At the revPBE level, tetragonal Zn2SeS (P-4m2, No. 115) shows an average volume per atom of 22.3 A^3/atom.
According to PBEsol, a (001) film of TiGe2 (about 11 Å thick, with Mo for the outermost Ti) has a mean nearest-neighbour distance of 2.579 angstrom, a vertical distance between the top and bottom atoms of 9.048 angstrom and a distance from a substituted site to the nearest host atom in the film of 2.468 angstrom.